First-principles data

In6Pd4Sr (space group I-42m, no. 121) by DFT-PBEsol -> lowest optical phonon at the zone centre (negative if imaginary) 46.79 cm⁻¹
ordered ScP0.5As0.5 (space group P4/mmm, no. 123), antimony replacing arsenic (Sb_{As}), on 1 of 8 sublattice sites by DFT (r2SCAN) -> substitution energy 1.52 eV